Calculated properties

1. α-cristobalite SiO2(101) surface with 4.9 single silanol groups/nm², reaction O-BEt2* + NH3 → O-BEt(NH2)* + C2H6 (co-reactant's ligand exchange; following O-H* + BEt3 → O-BEt2* + C2H6; the grafted B is bonded to one O of the surface), lateral cell size 1.63 nm²: transition-state theory on HSE06-D3(BJ)//r2SCAN+rVV10 with a ωB97M-V cluster correction (remark: r2SCAN+rVV10 missed its lab check on barriers) log10 k for the surface reaction of the adsorbed reactant (k in s⁻¹, 300 °C) -1.6, log10 k for the surface reaction of the adsorbed reactant (k in s⁻¹, 400 °C) 0.4